interstitial O atom in the vicinity of the a-SiO2/a-InGaZnO4 interface, 3.2 Å into the amorphous InGaZnO4 from interface 2, bonded to 2 In + 1 O at charge +1, bonded to 3 In + 1 Zn at charge -2 by hybrid DFT (HSE06) (remark: one site in one model) -> spin-only total magnetic moment of the supercell, charge state 0 0.00 Bohr magnetons, length of the shortest bond formed by the O atom, with O, in the 0 charge state 1.457 Å, IAO charge of the O atom, charge state 0 -0.50 e
defect complex of an oxygen vacancy and an added sulfur atom near the a-Al2O3/a-InGaZnO4 heterointerface, 0.2 Å from interface 1 on the amorphous InGaZnO4 side by hybrid DFT (HSE06) (remark: one site in one model) -> spin-only total magnetic moment of the supercell, charge state +2 0.00 Bohr magnetons, closest-neighbor bond length of the S atom, to O, charge state +2 1.617 Å, IAO charge of the S atom, charge state +2 0.17 e
O dangling bond on a single Ge near the GeO2/Ge(001) interface (model 2), 4.3 Å from interface 2 on the amorphous GeO2 side by hybrid DFT (HSE06) (remark: one site in one model) -> spin-only total magnetic moment of the supercell, charge state -1 0.00 Bohr magnetons, closest-neighbor bond length of the O atom, to Ge, charge state -1 1.729 Å, IAO charge of the O atom, charge state -1 -0.86 e
Sn on B's site beside an adatom of H in free-standing monolayer h-BN by hybrid DFT (HSE06) (remark: such sites, shapes and spins missed their lab check) -> overall spin moment when the charge is +1 1 Bohr magnetons, separation between the Sn atom and its closest neighbour, N, for q = +1 2.09 Å, atomic charge of Sn by Bader partitioning, total charge +1 1.28 e, separation between the H atom and its closest neighbour, N, for q = +1 1.01 Å, atomic charge of H by Bader partitioning, total charge +1 0.43 e, overall spin moment when the charge is 0 0.0 Bohr magnetons